First-principles data

compound	symmetry	case	functional	remark	result
Al6PtNiCo4	C2/m	-	DFT-r2SCAN	-	bulk modulus 181 GPa
Au2NiSb6	P-31m	-	DFT-r2SCAN	-	density of states within about 0.4 eV of the Fermi level 0.412 states/eV per atom
Y6Sc6ON11	C2	middle pair	DFT-PBEsol	doubtful: the reference from which the result counts may be unsound	interaction energy of the pair (negative for attraction) 0.362 eV
PtPd6Ag	Fm-3m	Cd substituting for Pd, 1 in 24	DFT (LDA)	doubtful: it includes the strain energy of another functional's geometry	substitution energy -0.94 eV
PdBaSb2	P21/m	neutral vacancy on the barium sublattice (V_Ba), 32-atom cell, from the pure elements	optB88-vdW	-	formation energy 3.57 eV
Y6Ga2Al	P-62m	-	DFT (LDA)	-	density of states within about 0.2 eV of the Fermi level 1.491 states/eV per atom
GaIn4Sc5	P4/mmm	(101) facet, 9.4 Å film	MS1	doubtful	density of states within about 0.2 eV of the Fermi level 0.852 states/eV per atom
CuAgBa2	P-1	neutral vacancy on the barium sublattice (V_Ba) (7-fold site), 32-atom cell, from the pure elements	DFT-PBEsol	-	formation energy 1.77 eV
Ta2LaN4	Cmcm	lanthanum-site lutetium (Lu_La), 1 in 6	r2SCAN+SOC	doubtful: it includes the strain energy of another functional's geometry	substitution energy -0.31 eV
Zn2Au2Mg3	Cmmm	-	PET-MAD-S 1.6 (machine-learned potential)	without LO-TO splitting	highest zone-center phonon 290 cm⁻¹
NiIr2	Immm	-	LDA (VWN)	-	density of states within about 0.2 eV of the Fermi level 1.113 states/eV per atom; mean Fermi velocity 3.651 10⁵ m/s
Gd2OS2	P21/c	(010) surface, 10.4 Å film	HISS	-	ionization energy 6.57 eV
Zn2Au2Ni	-	(001)-oriented slab, about 11 Å thick (on the ordered crystal's own axes), with Mg for the outermost Zn	DFT-PBEsol	-	mean distance to the nearest neighbour 2.573 Å; height between the outermost atoms 9.227 Å; distance from a replaced site to the nearest atom of the rest of the film 2.638 Å
GaAlIn10P12	Cm	-	DFT-r2SCAN	-	electron effective mass 0.10 electron masses
Al5CuTi6	Cmmm	titanium-site hafnium (Hf_Ti) (next to 6 Al, 2 Cu and 4 Ti), 1 in 18	DFT-r2SCAN	-	substitution energy 0.27 eV
VTi2HfO8	Cm	neutral vacancy on the oxygen sublattice (v_O) (site 3 of 8), 36-atom cell	DFT-HSE06	-	mean outward shift of the defect site's first shell of neighbours 0.434 Å; largest shift of a host atom 0.463 Å
Zn5TiHf4	P4/mmm	(101) facet, 6.3 Å film	DFT (LDA)	doubtful: it includes the strain energy of another functional's geometry	surface energy 2.60 J/m²
WMo5Si2	P-4m2	-	MS2	-	density of states within about 0.4 eV of the Fermi level 0.462 states/eV per atom; energy of mixing from Mo3Si and W3Si in the Pm-3n structure 2.028 meV/atom
BiMgBaF	P4/nmm	(100) facet, 11.6 Å film	DFT-r2SCAN	-	surface energy 0.63 J/m²
Zn2STe	R3m	(11-20) facet, 8.1 Å film	WC	-	electron affinity 3.55 eV
Ca3SiO4Br2	P-1	-	GAM	-	electron effective mass 0.39 electron masses
Bi2SrO4	C2/m	bismuth-site palladium (Pd_Bi) (site 2 of 2), 25% Pd	DFT-HSE06	-	calculated gap between filled and empty levels 0.781 eV; net spin moment of the cell 1 μB; largest spin moment on one atom 0.406 μB
PdCo5	P4/mmm	(110) facet, 3.6 Å film	DFT-r2SCAN	-	magnetic moment 1.64 μB per atom
Mg5CaP4	P-3m1	neutral vacancy on the phosphorus sublattice (V_P) (next to 7 Mg), 40-atom cell, from the pure elements	DFT-HSE06	doubtful: it includes the strain energy of another functional's geometry	formation energy 3.49 eV